Calculated properties

Bi2S3, two-dimensional crystal, on the lattice of Bi2Se3 by r2SCAN+D3(BJ) => E_vac − E_CBM 4.60 eV
PbS, two-dimensional crystal by GGA-PBEsol => E_vac − E_CBM 2.90 eV
Bi2Sb2Te3Se3, two-dimensional crystal, +1.6% biaxial strain in its plane by HSE06@PBE => E_vac − E_CBM 4.89 eV
GeSnS2Se2, two-dimensional crystal by HSE => E_vac − E_CBM 5.32 eV
As4Se3S3, two-dimensional crystal, +4% uniaxial strain along a shortest lattice vector by GGA-PBE (remark: doubtful) => E_vac − E_CBM 3.63 eV
WTe2, two-dimensional crystal by r²SCAN => E_vac − E_CBM 3.75 eV
Bi3SbTe6, two-dimensional crystal, +1.2% biaxial strain in its plane by GGA-PBEsol => E_vac − E_CBM 4.59 eV
HgPSeS2, two-dimensional crystal, on the lattice of HgSbSeS2 by GGA-PBEsol => E_vac − E_CBM 4.43 eV
SnGeSe2, two-dimensional crystal by GGA-PBE (remark: doubtful) => E_vac − E_CBM 3.71 eV
ZrBr2, two-dimensional crystal by GGA-PBEsol => E_vac − E_CBM 3.72 eV
CuCl2, two-dimensional crystal, +1.5% uniaxial strain in its plane, at right angles to a shortest lattice vector by r²SCAN (remark: doubtful) => E_vac − E_CBM 6.28 eV
HfZrSeS3O2, sheet, +1% biaxial strain in its plane by DFT-LDA (remark: doubtful) => E_vac − E_CBM 4.31 eV
MgBr2, two-dimensional crystal by PBE+D3(BJ) => E_vac − E_CBM 2.65 eV
SnPbCl4, two-dimensional crystal, on the lattice of PbSnBr4 by SCAN => E_vac − E_CBM 4.46 eV
BiSbSe3, sheet by r²SCAN => E_vac − E_CBM 4.87 eV
BiKCl4, two-dimensional crystal by RPBE+D3 => E_vac − E_CBM 4.50 eV
SnSSe, sheet by HSE06@PBE (remark: doubtful) => E_vac − E_CBM 4.92 eV
MnI2, two-dimensional crystal by GGA-PBEsol (remark: not the ground state) => E_vac − E_CBM 4.40 eV
MoWSe3Te, two-dimensional crystal, +0.75% uniaxial strain in its plane, at right angles to a shortest lattice vector by GGA-PBEsol (remark: doubtful) => E_vac − E_CBM 3.99 eV
W2Se3Te, sheet, +3% uniaxial strain in its plane, at right angles to a shortest lattice vector, other dimensions held by GGA-PBEsol (remark: doubtful) => E_vac − E_CBM 3.92 eV
BiSbTe3, two-dimensional crystal by PBE0@PBE (remark: doubtful) => E_vac − E_CBM 3.83 eV
SnSe2, sheet by GGA-PBE => E_vac − E_CBM 5.26 eV
CdCl2, two-dimensional crystal, +2% biaxial strain in its plane by HSE => E_vac − E_CBM 3.50 eV
MoWS4, two-dimensional crystal, +6% uniaxial strain in its plane, at right angles to a shortest lattice vector by HSE06@PBE => E_vac − E_CBM 4.02 eV
SbI3, two-dimensional crystal by r²SCAN => E_vac − E_CBM 3.93 eV
GeBi2SeTe3, sheet by r2SCAN+rVV10 (remark: doubtful) => E_vac − E_CBM 3.88 eV
In2PBr, two-dimensional crystal by HSE06@PBE => E_vac − E_CBM 5.20 eV
As2Se3, two-dimensional crystal by DFT-LDA => E_vac − E_CBM 4.05 eV
MoTe2, two-dimensional crystal by GGA-PBEsol => E_vac − E_CBM 3.71 eV
HfZr3Se6S2, sheet by DFT-LDA => E_vac − E_CBM 5.50 eV
SnBe2Se6O, two-dimensional crystal by PBEsol+D3(BJ) => E_vac − E_CBM 4.65 eV
Mo2S3Se, sheet by r²SCAN (remark: doubtful) => E_vac − E_CBM 4.09 eV